Calculated properties

Q: What does r2SCAN+rVV10 give for isopropoxodimethylaluminium adsorbed on a full inhibitor layer of butanethiol (bound by BuSH → C4H9S* + ½ H2; 6.1 per nm²) on clean (110) facet of W (1.48 nm² supercell)?
A: The shortest H(molecule)–H(inhibitor) distance is 2.27 Å, the height of the precursor Al atom above the topmost heavy atom of the undisturbed layer is 3.0 Å and the Bader charge of the adsorbate is 0.00 e.

Task: estimate the r2SCAN+rVV10 result for tricarbonyl(trimethylenemethane)ruthenium adsorbed on a full inhibitor layer of octylphosphonic acid (bound by OctPO3H2 + OH* → PC8H18O3* + H2O; 4.1 per nm²) on non-crystalline SiO2 with 4.1 surface OH groups per square nanometer (1.45 nm² supercell) (remark: one patch of a glass that a learned potential made; the slab has a lower form).
Answer: shortest H(molecule)–H(inhibitor) distance 2.28 Å, height of the precursor Ru atom above the topmost heavy atom of the undisturbed layer 0.0 Å and Bader charge of the adsorbate -0.01 e

Task: estimate the r2SCAN+rVV10 result for bis(ethylcyclopentadienyl)ruthenium adsorbed on a full inhibitor layer of butylsilane (bound by SiH3(nBu) → SiC4H10* + H2; 6.3 per nm²), less one molecule per cell, on clean (0001) facet of Ru (1.57 nm² supercell) (remark: the reference layer relaxed to a lower form).
Answer: shortest H(molecule)–H(inhibitor) distance 2.25 Å, height of the precursor Ru atom above the topmost heavy atom of the undisturbed layer 2.9 Å and Bader charge of the adsorbate 0.01 e